According to r2SCAN+rVV10, PdRh$_2$Te$_6$ [C2/m] has an electrons per atom (filled shells, Te 5p) of 4.1 and a band centre from the Fermi level (filled shells, Te 5p) of -3.79 eV.